Within r2SCAN-D4/SMD//B3LYP-D4, the aqueous cleavage of the Si-O bond of SiF3-OSi(CH3)3 (a cluster model of a silylated oxide or low-k film) by HF2⁻ (3 further explicit waters, etchant at 1 mol/L, associative path) (remark: this method missed its lab check) is found to have a ΔG_RC relative to isolated reactants (T = 25 °C) of 26.4 kJ/mol, a Gibbs energy change from the separated reactants to the first intermediate (adduct) at 25 °C of -11.5 kJ/mol, a Gibbs energy at 25 °C of the 2nd TS (Si–F bond formation, 4 hydrogen transfers) minus that of the separated reactants of 12.8 kJ/mol, a relative free energy at 25 °C of the adduct formed as the second intermediate, with the sum of the isolated reactants set to zero of -31.7 kJ/mol, a free energy at 25 °C of the third activated complex (cleavage of the Si-O bond) with the separated reactants taken as zero of -7.3 kJ/mol and a Gibbs free energy of the product complex relative to the separated reactants at 25 °C of -30.3 kJ/mol.
the aqueous cleavage of the Si-Si bond of Si(NH2)3-SiH3 (a cluster model of silicon-rich nitride) by HF (3 further explicit waters, etchant at 1 mol/L, associative path) was studied in PBE0-D3(BJ)/SMD//B3LYP-D4 (remark: this method missed its lab check), where its ΔG_RC relative to isolated reactants (T = 25 °C) equals -1.8 kJ/mol, its relative Gibbs energy of TS1 (Si-O formation, 25 °C, separated reactants taken as zero) equals 24.7 kJ/mol, its Gibbs energy change from the separated reactants to the first intermediate (adduct) at 25 °C equals -1.8 kJ/mol, its free energy of the second transition state (2 hydrogen transfers) with respect to the isolated reactants at 25 °C equals 10.3 kJ/mol, its relative free energy at 25 °C of the adduct formed as the second intermediate, with the sum of the isolated reactants set to zero equals -9.1 kJ/mol and its Gibbs free energy of TS3 (2 H transfers) relative to the separated reactants at 25 °C equals -2.6 kJ/mol.
Within PBE0-D3(BJ)/SMD//B3LYP-D4, the aqueous oxidation of the In-Sb bond of InCl2(H2O)-SbH2 (a cluster model of InSb) by Br2 (3 further explicit waters, etchant at 1 mol/L, one-step oxidation) (remark: this method missed its lab check; includes the metal's uptake of water; the metal may hold too few waters) is found to have a ΔG_RC relative to isolated reactants (T = 25 °C) of 4.5 kJ/mol and a Gibbs free energy of the product complex relative to the separated reactants at 25 °C of -217.5 kJ/mol.
Within ωB97M-V/SMD//B3LYP-D4, aq. H2O2 oxidation of Ge(SiH3)(OH)2-SiH3 (Ge-Si bond, SiGe cluster model) (no further explicit waters, etchant at 1 mol/L, one-step oxidation) (remark: this method missed its lab check) is found to have a ΔG_RC relative to isolated reactants (T = 25 °C) of 19.7 kJ/mol and a Gibbs free energy of the product complex relative to the separated reactants at 25 °C of -448.3 kJ/mol.
the aqueous cleavage of the Si-O bond of Si(CH=CH2)(OH)2-OSiH3 (a cluster model of a low-k film or a silane's monolayer) by HF2⁻ (3 extra explicit H2O, [etchant] = 1 M, associative pathway) was studied in PBE0-D3(BJ)/SMD//B3LYP-D4 (remark: this method missed its lab check), where its ΔG_RC relative to isolated reactants (T = 25 °C) equals 9.0 kJ/mol, its relative Gibbs energy of TS1 (Si-F formation, 25 °C, separated reactants taken as zero) equals 53.5 kJ/mol, its ΔG(INT) vs. separated reactants (adduct, 25 °C) equals 41.6 kJ/mol, its ΔG_TS2 (Si-O breaking + H transfer, T = 25 °C, relative to the free reactants) equals 50.9 kJ/mol and its Gibbs free energy of the product complex relative to the separated reactants at 25 °C equals 10.1 kJ/mol.
Within LC-ωPBE-D3(BJ)/SMD//B3LYP-D4, the attack of HCl(aq) that breaks the Si–N bond of Si(NH2)3-NH2 (a cluster representing silicon nitride) (reactants plus 3 explicit H2O, preformed etchant complex conc. 1 M, direct non-adduct route) (remark: this method missed its lab check) is found to have a ΔG_RC relative to isolated reactants (T = 25 °C) of -40.4 kJ/mol, a Gibbs free energy of the transition state (Si–Cl formation, Si–N cleavage) relative to the separated reactants at 25 °C of 12.1 kJ/mol and a Gibbs free energy of the product complex relative to the separated reactants at 25 °C of -57.1 kJ/mol.
Within ωB97M-V/SMD//B3LYP-D4, the aqueous cleavage of the Si-N bond of Si(OSi(OH)3)(OH)2-NHSiH3 (a cluster model of nitride with silica on it) by acid hydrolysis with H3O⁺ (3 extra explicit H2O, [etchant] = 1 M, associative pathway) (remark: this method missed its lab check) is found to have a ΔG_RC relative to isolated reactants (T = 25 °C) of 22.5 kJ/mol, a relative Gibbs energy of TS1 (Si-O formation, 25 °C, separated reactants taken as zero) of 33.1 kJ/mol, a Gibbs energy change from the separated reactants to the first intermediate (adduct) at 25 °C of 19.1 kJ/mol, a relative free energy at 25 °C of the adduct formed as the second intermediate, with the sum of the isolated reactants set to zero of 35.6 kJ/mol, a free energy at 25 °C of the third activated complex (cleavage of the Si-N bond) with the separated reactants taken as zero of 42.1 kJ/mol and a Gibbs free energy of the product complex relative to the separated reactants at 25 °C of -36.3 kJ/mol.
Within LC-ωPBE-D3(BJ)/SMD//B3LYP-D4, Si-Ge bond oxidation in SiGe (modeled as a SiF3-GeH3 cluster) by peracetic acid (PAA) in aqueous solution (extra explicit H2O: 3, etchant: 1 mol/L, reaction type: multistep oxidation) (remark: this method missed its lab check) is found to have a ΔG_RC relative to isolated reactants (T = 25 °C) of 30.8 kJ/mol, a Gibbs free energy of the first transition state (Si-O bond formation and H transfer) relative to the separated reactants at 25 °C of 34.7 kJ/mol, a ΔG(INT) vs. separated reactants (adduct, 25 °C) of 28.7 kJ/mol, a G(TS2) − G(separated reactants) at 25 °C (TS2: Ge–O formation, Si–Ge and O–O cleavage, H transfer) of 65.7 kJ/mol and a Gibbs free energy of the product complex relative to the separated reactants at 25 °C of -451.2 kJ/mol.
Within PBE0-D3(BJ)/SMD//B3LYP-D4, the aqueous cleavage of the B-O bond of B(OH)2-OPO(OH)2 (a cluster model of borophosphosilicate glass) by water (helped by H3PO4) (3 extra explicit H2O, [etchant] = 1 M, associative pathway) (remark: this method missed its lab check) is found to have a ΔG_RC relative to isolated reactants (T = 25 °C) of -15.1 kJ/mol, a relative Gibbs energy of TS1 (B-O formation, 25 °C, separated reactants taken as zero) of 14.7 kJ/mol, a Gibbs energy change from the separated reactants to the first intermediate (adduct) at 25 °C of -19.8 kJ/mol, a relative free energy at 25 °C of the adduct formed as the second intermediate, with the sum of the isolated reactants set to zero of -12.5 kJ/mol, a free energy at 25 °C of the third activated complex (cleavage of the B-O bond) with the separated reactants taken as zero of 10.7 kJ/mol and a Gibbs free energy of the product complex relative to the separated reactants at 25 °C of -33.8 kJ/mol.
Within PBE0-D3(BJ)/SMD//B3LYP-D4, the aqueous cleavage of the Si-Si bond of Si(OSiH3)(SiH3)(OH)-SiH3 (a cluster model of silicon with oxygen) by HF (3 extra explicit H2O, [etchant] = 1 M, associative pathway) (remark: this method missed its lab check) is found to have a ΔG_RC relative to isolated reactants (T = 25 °C) of 14.7 kJ/mol, a ΔG(INT) vs. separated reactants (adduct, 25 °C) of 52.7 kJ/mol, a Gibbs energy at 25 °C of the second activated complex (Si–Si bond scission and 3 hydrogen transfers) taking the separated reactants as zero of 77.1 kJ/mol and a Gibbs free energy of the product complex relative to the separated reactants at 25 °C of -93.2 kJ/mol.
Within PBE0-D3(BJ)/SMD//B3LYP-D4, HF/HCl-induced Si–O scission in SiF3-OSi(OH)3 (a cluster mimicking SiO2) in aqueous medium (1 M pre-complexed etchant, +3 explicit H2O, associative route) (remark: this method missed its lab check) is found to have a ΔG_RC relative to isolated reactants (T = 25 °C) of 9.4 kJ/mol, a Gibbs free energy of the first transition state (Si-F bond formation and H transfer) relative to the separated reactants at 25 °C of 28.4 kJ/mol, a Gibbs energy change from the separated reactants to the first intermediate (adduct) at 25 °C of 10.5 kJ/mol, a relative Gibbs energy of TS2 (Si-O formation and H transfer, 25 °C, separated reactants = 0) of 37.7 kJ/mol, a relative free energy at 25 °C of the adduct formed as the second intermediate, with the sum of the isolated reactants set to zero of 36.9 kJ/mol and a G_rel of the 3rd intermediate (adduct, T = 25 °C, zero at isolated reactants) of 27.3 kJ/mol.
silicon oxidation by aqueous H2O2 in the cluster approximation (Si-Si bond of Si(SiH3)2F-SiH3) (extra explicit H2O: 3, etchant: 1 mol/L, reaction type: multistep oxidation) was studied in ωB97M-V/SMD//B3LYP-D4 (remark: this method missed its lab check), where its ΔG_RC relative to isolated reactants (T = 25 °C) equals 25.5 kJ/mol, its ΔG(INT) vs. separated reactants (adduct, 25 °C) equals 47.6 kJ/mol, its TS2 free energy relative to the sum of the isolated reactants (Si-O forms as Si-Si and O-O break with H transfer, T = 25 °C) equals 73.3 kJ/mol and its Gibbs free energy of the product complex relative to the separated reactants at 25 °C equals -498.3 kJ/mol.